Calculations on SiH(CH₃)₃ + CH₃OH → SiH(CH₃)₂(OCH₃) + CH₄ (gas-phase protonolysis) with transition-state theory with Eckart tunneling on PBE0-D3(BJ)//ωB97X-D3(BJ) (remark: the same calculation in ωB97M-V missed its lab check on rates) yield a log10 k_HPL at 100 °C (k in cm³/molecule/s) of -37.4, a log10 k_HPL at 200 °C (k in cm³/molecule/s) of -32.5, a log10 k_HPL at 300 °C (k in cm³/molecule/s) of -29.3 and a log10 k_HPL at 400 °C (k in cm³/molecule/s) of -27.0. Calculations on the gas-phase activation of HCl by Ir(Me-amd)(CO)₂ to give the oxidative addition product IrH(Me-amd)Cl(CO)₂ (Me-amd: N,N'-dimethylacetamidinate) with transition-state theory with Eckart tunneling on r2SCAN-D4//ωB97X-D3(BJ) (remark: the same calculation in ωB97M-V missed its lab check on rates; may be far slower at low pressure) yield a log10 k_HPL at 100 °C (k in cm³/molecule/s) of -17.8, a log10 k_HPL at 200 °C (k in cm³/molecule/s) of -17.0, a log10 k_HPL at 300 °C (k in cm³/molecule/s) of -16.4 and a log10 k_HPL at 400 °C (k in cm³/molecule/s) of -15.9. Calculations on the gas-phase reaction Al(CH3CH(CH3)O)(CH3)2 + SiH(OSiH3)3 → Al(Si(OSiH3)3)(CH3)2 + CH3CH(CH3)OH (second reactant: a molecular model of a hydride; surface modeled: silica) with transition-state theory with Eckart tunneling on ωB97M-V//ωB97X-D3(BJ) (remark: not checked against measurements; another of the model's groups binds in the highest saddle, which may lie too low) yield a log10 k_HPL at 100 °C (k in cm³/molecule/s) of -32.7, a log10 k_HPL at 200 °C (k in cm³/molecule/s) of -29.1, a log10 k_HPL at 300 °C (k in cm³/molecule/s) of -26.8 and a log10 k_HPL at 400 °C (k in cm³/molecule/s) of -25.2. Calculations on the oxidative addition Rh(CH₂CHCH₂)(CO)(g) + CH₃CH₂I(g) → Rh(CH₂CHCH₂)(C₂H₅)I(CO)(g) with transition-state theory with Eckart tunneling on PBE0-D3(BJ)//ωB97X-D3(BJ) (remark: the same calculation in ωB97M-V missed its lab check on rates; overstated, as the saddle lies below the reactants; may be far slower at low pressure; backside and radical paths weren't searched) yield a log10 k_HPL at 100 °C (k in cm³/molecule/s) of -10.7, a log10 k_HPL at 200 °C (k in cm³/molecule/s) of -11.7, a log10 k_HPL at 300 °C (k in cm³/molecule/s) of -12.4 and a log10 k_HPL at 400 °C (k in cm³/molecule/s) of -12.8. Calculations on NbF₅ + SiCl₄ → NbClF₄ + SiCl₃F (gas-phase ligand exchange) with transition-state theory with Eckart tunneling on r2SCAN-D4//ωB97X-D3(BJ) (remark: not checked against measurements) yield a log10 k_HPL at 100 °C (k in cm³/molecule/s) of -23.2, a log10 k_HPL at 200 °C (k in cm³/molecule/s) of -21.4, a log10 k_HPL at 300 °C (k in cm³/molecule/s) of -20.1 and a log10 k_HPL at 400 °C (k in cm³/molecule/s) of -19.2. With transition-state theory with Eckart tunneling on PW6B95-D3(BJ)//ωB97X-D3(BJ), we obtain for the homogeneous gas-phase silylation step Nb(CH₃)₃Cl₂ + Si₂H₆ → Nb(SiH₃)(CH₃)₃Cl + SiH₃Cl (remark: not checked against measurements) a log10 k_HPL at 100 °C (k in cm³/molecule/s) of -37.0, a log10 k_HPL at 200 °C (k in cm³/molecule/s) of -32.4, a log10 k_HPL at 300 °C (k in cm³/molecule/s) of -29.4 and a log10 k_HPL at 400 °C (k in cm³/molecule/s) of -27.3. Calculations on the gas-phase addition pathway from RuO₄ + CH₃OH to RuO₂(OHCH₂O)(OH) with transition-state theory with Eckart tunneling on PW6B95-D3(BJ)//ωB97X-D3(BJ) (remark: not checked against measurements; spin-contaminated; may be far slower at low pressure) yield a log10 k_HPL at 100 °C (k in cm³/molecule/s) of -21.3, a log10 k_HPL at 200 °C (k in cm³/molecule/s) of -19.5, a log10 k_HPL at 300 °C (k in cm³/molecule/s) of -18.3 and a log10 k_HPL at 400 °C (k in cm³/molecule/s) of -17.4. With transition-state theory with Eckart tunneling on PW6B95-D3(BJ)//ωB97X-D3(BJ), we obtain for Si(CH₃)₄ + HCOOH → Si(CH₃)₃(OCHO) + CH₄ (gas-phase protonolysis) (remark: the same calculation in ωB97M-V missed its lab check on rates) a log10 k_HPL at 100 °C (k in cm³/molecule/s) of -37.6, a log10 k_HPL at 200 °C (k in cm³/molecule/s) of -32.8, a log10 k_HPL at 300 °C (k in cm³/molecule/s) of -29.5 and a log10 k_HPL at 400 °C (k in cm³/molecule/s) of -27.2.